HSE06 hybrid DFT gives Ni_Al in α-Al2O3 (R-3c) (charge -1, spin 1, about C3 symmetry, nucleus: Ni with 6 O at 1.98 to 2.07 Å, part of the defect and with the most spin) (remark: transition-metal guests' couplings missed their lab check; much of the isotropic part may be the PAW potential's error; the orbital term is left out, and may be large) a smallest-magnitude principal value of the ⁶¹Ni hyperfine tensor of 71.0 MHz, an intermediate-magnitude principal value of the ⁶¹Ni hyperfine tensor of 71.0 MHz, a ⁶¹Ni principal hyperfine coupling constant (largest in magnitude) of 78.3 MHz and a core-polarisation contribution to a_iso(⁶¹Ni) of 84.9 MHz.

harmonic transition-state theory on RPBE//rev-vdW-DF2 gives the reaction Rh(MeCp)(chd)* → Rh(MeCp)* + chd* on Rh(111) precovered with 1.3 (MeCp) per nm² (1.57 nm² cell, chd: 1,3-cyclohexadiene) (remark: the barrier may be too high, as the path starts above the reactants' lowest state; the saddle is mainly another motion than the bond's breaking; may be too fast, as any rise to the separated fragments isn't counted; the reactant is unbound in this method, so this means little) a log10(k_f/s⁻¹) at 200 °C of -4.8, a log10(k_f/s⁻¹) at 300 °C of -1.8 and a log10(k_f/s⁻¹) at 400 °C of 0.2.

harmonic transition-state theory on r2SCAN+rVV10//rev-vdW-DF2 gives the elementary step MoO2Br2* + Zn* ⟶ MoO2Br* + ZnBr* on Zn-precovered Mo(110) at 14.3 Zn per nm² (in-plane cell area 1.12 nm²) (remark: the same calculation in rev-vdW-DF2 missed its lab check on clean surfaces' barriers; may be too fast, as any rise to the separated fragments isn't counted) a log10 of the forward rate constant in site⁻¹ s⁻¹ at 200 °C and unit coverages of 13.0, a log10 of the forward rate constant in site⁻¹ s⁻¹ at 300 °C and unit coverages of 13.1 and a log10 of the forward rate constant in site⁻¹ s⁻¹ at 400 °C and unit coverages of 13.1.

rev-vdW-DF2 predicts that Al(CH3)2Cl coadsorbed with a pre-existing acetylacetonate adlayer (2.5 acac per nm²) on an Al/Sc-terminated Al3Sc(111) slab (2.03 nm² cell, acac: acetylacetonate) (remark: this method missed its lab check on clean surfaces; an adsorbed state may be short-lived; the clean surface's cell may differ in width; it binds differently on the clean surface) has a shift in adsorption energy vs. the clean surface (positive if weaker) of 0.09 eV.

r2SCAN-D4/SMD//B3LYP-D4 gives the aqueous oxidation of the Si-H bond in Si(OH)3-H by H2O2 with NH3 (1 mol dm⁻³ preassociated etchant, 3 further water molecules treated explicitly, oxidation in more than one elementary step) (remark: this method missed its lab check) a Gibbs free energy of the reactant complex relative to the separated reactants at 25 °C of 0.5 kJ mol⁻¹, a Gibbs free energy change at 25 °C from the separated reactants to transition state 1 (Si-O bond-forming step) of 39.8 kJ mol⁻¹, a relative Gibbs energy of the intermediate adduct (25 °C, separated reactants taken as zero) of 23.4 kJ mol⁻¹, a Gibbs free energy of TS2 (H–O formation, Si–H and O–O cleavage, H transfer) relative to the separated reactants at 25 °C of 32.0 kJ mol⁻¹ and a G_rel of the product complex (25 °C, reference: infinitely separated reactants) of -429.0 kJ mol⁻¹.

r2SCAN meta-GGA predicts that substitutional Al on Ru sites at the RuAl(110)/TiN(111) interface (Ti-terminated TiN) (most compressed Ru site substituted, 1.64 nm² of interface per antisite atom, supercell of 13:21 surface unit cells, rotated 11.3°, strain on TiN 1.7% and -1.2%) (remark: not checked against measurements; an idealized interface, with no sites tried inside the TiN) has an energy of the segregated solute minus that of the solute on a substitutional site in bulk RuAl of 0.40 eV.

PBEsol on HSE06 geometries gives Ag_Si in 4H-SiC (4H polytype, charge 0, spin 3/2, on the hexagonal site of Si, about C3v symmetry, nucleus: Si with 4 C at 1.85 to 1.88 Å, 3.12 Å from the atom with the most spin, mean of 3 alike) (remark: the isotropic part lacks core polarization) a ²⁹Si a_iso of 2.43 MHz and a ²⁹Si anisotropic HFCC A_aniso (A∥ = A_iso + 2A_aniso) of -0.25 MHz.

DFT-LDA predicts that S-substituted polar orthorhombic ZrO2 (Pca2_1) with S on 1.56% of the anion sites (Zr32O63S cell at zero stress, coherent polarization reversal along the Pbcm pathway, O ions moving across the cation planes) (remark: not checked against measurements) has a polarization switching barrier of 115.2 meV per formula unit, a ΔE between final and initial polarization states, E_final − E_initial, with dopants kept on their original sites of 0.1 meV per formula unit and a ½ΔP on switching, c-axis component of 62.8 μC/cm².

r2SCAN meta-GGA gives a Ga atom (neighbours O at 1.80, 1.84, 1.88 and 1.90 Å; nearest metal Zn at 3.11 Å) in a-GaZnO (Ga:Zn = 1:2) (defect-free, melt-quenched sample 5) (remark: not checked against measurements; a learned potential made the glass) an initial-state Ga 1s core-level binding energy shift relative to the Ga average in the defect-free film of -0.19 eV.

r2SCAN on HSE06 geometries gives C_Ge-V_Ge in Ge (at the measured lattice, charge -3, spin 1/2, about Cs symmetry, nucleus: Ge with 4 Ge at 2.45 Å, 6.43 Å from the atom with the most spin, mean of 3 alike) (remark: the isotropic part lacks core polarization) a ⁷³Ge Fermi contact hyperfine interaction of -2.05 MHz and a b(⁷³Ge) (hyperfine tensor with A∥ = a + 2b) of -0.63 MHz.

r2SCAN+rVV10 predicts that a surface O atom (bonded to Si, and to Bi of the adsorbate; 0.4 Å below the adsorbate-free surface's top heavy atom) beside the adsorbed product of the step O-BiCl2* + Sb(SiMe3)3 → O-BiCl(Sb(SiMe3)2)* + SiMe3Cl (earlier: BiCl3 binds at O-H and loses Cl as HCl) on α-cristobalite SiO2(101) with 4.9 single silanols per nm² (coverage 0.61 per nm²) (remark: the product may have lower forms) has a d_O-Si of 1.59 Å and an interatomic distance of the O-Bi bond (substrate to adsorbate) of 2.07 Å.

r2SCAN with HSE06 band edges gives Er_Si in zircon-type ZrSiO4 (each chemical potential set to the energy per atom of the pure element) (remark: not converged with the cell's size; the guest's 4f shell is frozen; not checked against measurements) an E_form (E_F at midgap) of 2.95 eV and a thermodynamically stable charge state at E_F = E_VBM + E_g/2 of -1 e.

HSE06 hybrid DFT gives Al_Ga-V_O in beta-Ga2O3 (C2/m) (Ga site: 6-fold O coordination, mean distance 2.00 Å, O site: 3-fold Ga coordination, mean distance 1.87 Å, net moment 1 μB (q = +1) and 0 μB (q = 0), metastable geometry for q = +1) (remark: one charge is never the lowest (negative U); the pair isn't bound at some charges; such energies were too low in their lab check) a vertical luminescence energy for conduction-band electron capture, initial defect charge +1 of 0.78 eV and a vertical photoionization energy for electron emission from charge state 0 of 3.45 eV.

PBEsol on HSE06 geometries predicts that Si_La-O_i in hexagonal La2O3 (P-3m1) (charge +2, spin 1/2, about Cs symmetry, nucleus: O with 1 O at 1.32 Å and 2 La at 2.59 Å, part of the defect and with the most spin) has an isotropic part of the ¹⁷O hyperfine tensor of -21.2 MHz, a uniaxial hyperfine constant b of the oxygen-17 nucleus (A∥ = a + 2b) of -81.5 MHz, a ¹⁷O NQCC of 14.6 MHz and an integrated spin magnetization in the atom's Voronoi volume of 0.473 electrons.

r2SCAN meta-GGA predicts that Pd on Ta's site in amorphous Ta4N (mean over sites) (remark: a learned potential made the glass) has a Q_B(Pd) of -1.05 e, a Bader region volume of the Pd atom of 19.2 Å3, a Pd magnetic moment of 0 Bohr magnetons and a nearest-neighbor distance of Pd of 2.45 Å.

r2SCAN+rVV10//rev-vdW-DF2 gives the reaction CH3OH* → CH3* + OH* on Ru(0001) precovered with 2.9 CH2CHCH2 per nm² (1.02 nm² cell) (remark: the same calculation in rev-vdW-DF2 missed its lab check on clean surfaces' barriers; the program warned about an electronic state; a lower path, on which other bonds change too, may exist) an energy barrier for the surface reaction from the adsorbed initial state of 1.55 eV, a reverse barrier height, E_b,rev, from products at infinite separation on the surface of 2.76 eV and an E_TS relative to the gas-phase reactant of 0.91 eV.

DD-r2SCAN gives Zn on Ga's site next to a vacancy of Ga in InGaZnO4 (P2/m) (with its cations ordered, net spin 4 μB at charge +2 and 3 μB at charge +1) (remark: the same atoms are lower as another defect; the carrier changes its orbital on the way; from an extrapolated curve; such barriers missed their lab check, and real ones can be far lower) an electron capture barrier E_b (classical, CCD, initial charge state q = +2) of 0.74 eV and a classical hole trapping barrier from configuration-coordinate potential energy curves, defect charge +1 before capture of 0.01 eV.

HSE06 hybrid DFT gives H interstitial near the nitrided SiO2/4H-SiC interface on the polar faces (4.7 Å into the 4H-SiC from interface 2, the C face, (000-1), of 4H-SiC against nitrided SiO2, bonded to 1 C at charge +1, bonded to 4 Si at charge -1, Fermi level at the VBM of 4H-SiC, against H2 molecules) (remark: one site in one model; not checked against measurements) a defect formation energy E_f for q = +1 of 0.64 eV and a defect formation energy E_f for q = 0 of 2.98 eV.

r2SCAN meta-GGA gives an O atom (neighbours In at 2.23 Å (which has 6 O), In at 2.23 Å (6 O), In at 2.23 Å (6 O)) in amorphous In-Ga-Zn-O (In:Ga:Zn = 4:1:1) (defect-free, melt-quenched sample 7) (remark: not checked against measurements; a learned potential made the glass) an initial-state O 1s core-level binding energy shift relative to the O average in the defect-free film of -0.50 eV.

RPBE predicts that a single Mo adatom on Al(111) with Ge in a quarter of its top layer (remark: the same calculation in r2SCAN+rVV10 missed its lab check on metal adatoms; the adatom is metastable, as it's lower once it enters or rearranges the surface; functionals disagree on its spin; the added element's arrangement is assumed) has an adsorption energy relative to the free atom (negative = bound) of -2.930 eV.

r2SCAN on HSE06 geometries predicts that Sc_Hf-H_i in monoclinic HfO2 (P21/c) (charge +1, spin 1/2, about C1 symmetry, nucleus: Hf with 7 O at 2.02 to 2.26 Å, 2.15 Å from the atom with the most spin) has an integrated spin magnetization in the atom's Voronoi volume of -0.013 electrons.

LAK on r2SCAN geometries gives an O atom (bonded to 4 In; 3.07 Å from the defect) at an O vacancy (charge +2; the missing O was bonded to 4 In; nearest metals In at 2.2 Å, In at 2.2 Å, In at 2.4 Å, In at 2.4 Å and In at 3.0 Å) in a-InZnO (In:Zn = 5:1) (remark: such values missed their lab check; a learned potential made the glass) a NQCC C_Q for ¹⁷O of 3.55 MHz.

ωB97M-V/SMD//B3LYP-D4 predicts that the aqueous cleavage of the Si-O bond of Si(OH)F2-OSiH3 (a cluster model of SiO2) by H3PO4 (6 further explicit waters, etchant at 1 mol/L, associative path) (remark: this method missed its lab check) has a ΔG‡ at 25 °C (maximum rise in G from the reactants or any prior minimum) of 57.3 kJ mol⁻¹, a log10 of the per-bond transition state theory rate in s⁻¹ at 25 °C in 1 M etchant of 2.8 and a per-bond log_10(k_TST/L mol⁻¹ s⁻¹) at 25 °C in the dilute limit of 2.8.

RPBE on r2SCAN geometries predicts that Co migration by the vacancy mechanism in MoSi2 (I4/mmm) (on Si's site, paired with a vacancy of Si, rich limits set by the pure elements or spontaneous vacancies, ignoring other compounds) (remark: the same calculation in r2SCAN missed its lab check; may not be converged with the cell's size; an upper bound; diffusion in real samples may be far faster) has an activation energy of diffusion with equilibrium vacancies, Mo-rich of 2.00 eV and an activation energy of diffusion with equilibrium vacancies, Si-rich of 2.69 eV.